Calculated properties

the reaction BH2Br* → BHBr* + H* on Mo(321) was studied in harmonic transition-state theory on r2SCAN+rVV10//rev-vdW-DF2 (remark: the same calculation in rev-vdW-DF2 missed its lab check on barriers), where its log10 kf(200 °C) in s⁻¹ equals 7.6, its log10 kf(300 °C) in s⁻¹ equals 8.6, its log10 kf(400 °C) in s⁻¹ equals 9.3, its log10 kb (s⁻¹ per site, unit coverages) at 300 °C equals 7.7 and its log10 of the reaction probability per incident gas molecule at 300 °C equals 0.0. Within harmonic transition-state theory on rev-vdW-DF2, the reaction cyclo[CCHCHCHCH]* → cyclo[CCCHCHCH]* + H* on Ru(10-11) (remark: this method missed its lab check on barriers) is found to have a log10 kf(200 °C) in s⁻¹ of 8.2, a log10 kf(300 °C) in s⁻¹ of 9.1, a log10 kf(400 °C) in s⁻¹ of 9.8 and a log10 kb (s⁻¹ per site, unit coverages) at 300 °C of 7.3.